{"compound": "IrPt", "space_group": "R-3m", "system": "neutral Va_{Ir}, 32 atoms per supercell", "method": "DFT-LDA", "average DOS within approximately ±0.4 eV of the Fermi level [states/eV per atom]": 1.275}
{"compound": "SiGeS2Se2", "system": "Sb_{Ge} in a sheet, 25% Sb substitution", "method": "WC", "average DOS within approximately ±0.4 eV of the Fermi level [states/eV per atom]": 0.139}
{"compound": "B2 ScAl", "system": "Zr_{Sc}, 1 out of 16", "method": "DFT (PBEsol)", "average DOS within approximately ±0.4 eV of the Fermi level [states/eV per atom]": 0.516}
{"compound": "CuAl2-type Zr2Ni", "system": "Ti_{Zr}, 1 out of 16", "method": "r2SCAN meta-GGA", "average DOS within approximately ±0.4 eV of the Fermi level [states/eV per atom]": 1.095}
{"compound": "C15 MgCu2", "method": "PBE+D3(BJ)", "average DOS within approximately ±0.4 eV of the Fermi level [states/eV per atom]": 0.379}
{"compound": "TaNbAsP", "space_group": "Pmm2", "system": "Ti_{Nb} (next to 6 P), 25% Ti substitution", "method": "DFT (PBE)", "remark": "doubtful", "average DOS within approximately ±0.4 eV of the Fermi level [states/eV per atom]": 0.326}
{"compound": "HfNbN2", "space_group": "P3m1", "method": "DFT (PBE)", "average DOS within approximately ±0.4 eV of the Fermi level [states/eV per atom]": 0.351}
{"compound": "FeB-type HfSi", "system": "neutral Va_{Hf}, 32 atoms per supercell", "method": "DFT (PBEsol)", "average DOS within approximately ±0.4 eV of the Fermi level [states/eV per atom]": 0.360}
{"compound": "SiC", "space_group": "Pm", "system": "B_{C} (site 2 of 6), 1 out of 12", "method": "r2SCAN meta-GGA", "average DOS within approximately ±0.4 eV of the Fermi level [states/eV per atom]": 0.033}
{"compound": "Sc6In2CN", "space_group": "Fm-3m", "system": "Pb_{In}, 1 out of 8", "method": "DFT (PBE)", "average DOS within approximately ±0.4 eV of the Fermi level [states/eV per atom]": 0.382}
{"compound": "PdAl2O4", "space_group": "Fd-3m", "method": "revPBE", "average DOS within approximately ±0.4 eV of the Fermi level [states/eV per atom]": 0.603}
{"compound": "GeSi2C2Sn", "space_group": "P3m1", "method": "optB88-vdW", "average DOS within approximately ±0.4 eV of the Fermi level [states/eV per atom]": 0.124}